Task: estimate the r2SCAN meta-GGA result for Ca incorporated on the Sr sublattice in SrPd₂Al (space group R3̄m) (1 of 8 replaced).
Answer: substitutional energy 0.07 eV

Q: What does HSE06 hybrid DFT give for P substituting for S (site 1 of 2) in Cu2CdSiS3Te (space group Cm) (1 in 12)?
A: The substitutional energy is 1.69 eV.

Q: What does BEEF-vdW give for Sb incorporated on the Sn sublattice in La₅AuSn₂ (space group Pbam) (1 of 8 replaced) (remark: doubtful: it includes the strain energy of another functional's geometry)?
A: The substitutional energy is -0.76 eV.

Task: estimate the r²SCAN+D4 result for I substituting for S (site 2 of 6) in Cd3Zn5S6Te2 (space group P3m1) (1 in 18).
Answer: substitutional energy 1.91 eV

Task: estimate the rSCAN result for C incorporated on the Si sublattice in Sr₂AgGeSi₂ (space group Fmmm) (1 of 8 replaced) (remark: doubtful: it includes the strain energy of another functional's geometry).
Answer: substitutional energy 2.50 eV

Q: What does optB88-vdW give for In incorporated on the Ge sublattice (9-fold site) in LaNi₆Ge₄ (space group P6̄m2) (1 of 12 replaced) (remark: doubtful: it includes the strain energy of another functional's geometry)?
A: The substitutional energy is 0.87 eV.

Q: What does optB88-vdW give for Zn substituting for Ga in BaIrGa2 (space group P63/mmc) (1 in 16) (remark: doubtful: it includes the strain energy of another functional's geometry)?
A: The substitutional energy is 0.44 eV.

Task: estimate the r²SCAN+rVV10 result for Au incorporated on the Ni sublattice in RuNiCu₈Al₂ (space group P3m1) (1 of 4 replaced).
Answer: substitutional energy 0.49 eV

Q: What does r²SCAN+SOC give for As substituting for S in Mg2Zn2STe3 (space group Pm) (1 in 4)?
A: The substitutional energy is 2.46 eV.

Q: What does DFT (PBEsol) give for S incorporated on the N sublattice in Sr₄N₂HBr (space group R3̄m) (1 of 8 replaced) (remark: doubtful: it includes the strain energy of another functional's geometry)?
A: The substitutional energy is -0.85 eV.

Task: estimate the GAM result for Ga incorporated on the In sublattice in ScInMn₂O₆ (space group R3) (1 of 4 replaced) (remark: doubtful: it includes the strain energy of another functional's geometry).
Answer: substitutional energy -0.42 eV

Task: estimate the DFT (PBEsol) result for Fe substituting for Ti in Ba2TiO4 (space group P21/c) (1 in 4).
Answer: substitutional energy 6.00 eV

Task: estimate the DFT-LDA result for Al incorporated on the Ti sublattice in TiSn₃S₂Se₆ (space group P3m1) (1 of 4 replaced) (remark: doubtful: it includes the strain energy of another functional's geometry).
Answer: substitutional energy 1.54 eV

Q: What does DFT (PBEsol) give for Al substituting for Ga (next to 8 Ga and 4 Hf) in HfZrGa6 (space group P4/mmm) (1 in 24)?
A: The substitutional energy is 0.02 eV.

Task: estimate the MACE-MPA-0 (machine-learned potential) result for Sc incorporated on the In sublattice in indium antimonide (InSb) (1 of 16 replaced).
Answer: substitutional energy -0.35 eV

Q: What does HSE06 hybrid DFT give for Se substituting for I in MgH4O2I2 (space group C2/m) (1 in 6)?
A: The substitutional energy is 1.96 eV.

Task: estimate the HSE06 hybrid DFT result for Au substituting for Cu (next to 2 Al, 6 Cu, 2 Ni and 2 Pt) in Pt2Ni2Cu5Al (space group C2) (1 in 15) (remark: doubtful: it includes the strain energy of another functional's geometry).
Answer: substitutional energy 0.21 eV

Task: estimate the HSE06 hybrid DFT result for Ag incorporated on the Bi sublattice in tetragonal zircon bismuth vanadate (1 of 8 replaced).
Answer: substitutional energy 6.15 eV

Q: What does DFT-LDA give for In incorporated on the Hg sublattice (site 2 of 3) in CdHg₃Te₄ (space group R3m) (1 of 12 replaced) (remark: doubtful: it includes the strain energy of another functional's geometry)?
A: The substitutional energy is 0.09 eV.

Task: estimate the r2SCAN meta-GGA result for Re incorporated on the Ta sublattice in cubic Laves phase TaCr₂ (1 of 8 replaced).
Answer: substitutional energy 0.73 eV

Task: estimate the DFT-LDA result for Rh incorporated on the Ge sublattice in Ge₂N₂O (space group Cm) (1 of 12 replaced) (remark: doubtful: it includes the strain energy of another functional's geometry).
Answer: substitutional energy 4.80 eV

Q: What does SevenNet-l3i5 (machine-learned potential) give for B incorporated on the O sublattice in La₃BiO (space group R3̄m) (1 of 7 replaced)?
A: The substitutional energy is 4.52 eV.

Q: What does r²SCAN+rVV10 give for Ag substituting for Pt in LaPtCu4 (space group P-6m2) (1 in 6)?
A: The substitutional energy is 1.66 eV.

Q: What does rev-vdW-DF2 give for P incorporated on the S sublattice (site 2 of 2) in ZrPt₂S₂Te₄ (space group P3m1) (1 of 8 replaced)?
A: The substitutional energy is 0.09 eV.

Task: estimate the BEEF-vdW result for Pd incorporated on the Cu sublattice in Hf₃Cu₂Al₇ (space group C2/m) (1 of 6 replaced) (remark: doubtful: it includes the strain energy of another functional's geometry).
Answer: substitutional energy -1.44 eV

Task: estimate the r²SCAN+SOC result for Ge substituting for Al (3-fold site) in Ga2Al2N3P (space group R3m) (1 in 8) (remark: doubtful: it includes the strain energy of another functional's geometry).
Answer: substitutional energy 3.86 eV

Task: estimate the WC result for Ru incorporated on the Co sublattice in BaLa₂Co (space group R3m) (1 of 7 replaced) (remark: doubtful: it includes the strain energy of another functional's geometry).
Answer: substitutional energy -0.68 eV

Q: What does HSE06 hybrid DFT give for S incorporated on the C sublattice (next to 6 W) in NbW₂C₃ (space group P6̄m2) (1 of 12 replaced)?
A: The substitutional energy is -0.14 eV.

Q: What does rVV10 give for As incorporated on the Se sublattice (next to 3 Pt) in Sn₃PtS₆Se₂ (space group P3m1) (1 of 6 replaced)?
A: The substitutional energy is 0.64 eV.

Q: What does DFT (PBEsol) give for Cd incorporated on the Au sublattice (5-fold site) in LaAu₃In₄ (space group P4/mmm) (1 of 12 replaced)?
A: The substitutional energy is 0.69 eV.

Task: estimate the r²SCAN+D3(BJ) result for H incorporated on the O sublattice in Ba₂ZrSnO₆ (space group I4/mmm) (1 of 18 replaced).
Answer: substitutional energy 6.01 eV

Task: estimate the HSE06 hybrid DFT result for Gd incorporated on the La sublattice in La₃Pt₂In₃ (space group P6̄2m) (1 of 9 replaced).
Answer: substitutional energy 0.11 eV